Computed values

With PBEsol, we obtain for PtSbTe (P213) a ΔEf of -0.42 eV atom⁻¹.
Calculations on Sr6MnSc(BO3)6 (P-1, No. 2) with r2SCAN+U (remark: the magnetic order is undecided) yield a net magnetic moment μ of 0.12 μB/atom.
With Meep, on r2SCAN with the gap of HSE06, we obtain for BaSrAuN (Cmcm, No. 63) a wire grid polarizer contrast ratio at 193 nm of 12.5 dB and a transmission of the wire grid at 193 nm of 28 %.
Calculations on Ag4HgGe2S7 (Cc, No. 9) with HSE06 yield a computed lowest direct bandgap of 1.68 eV and a computed band gap including spin-orbit coupling of 1.62 eV.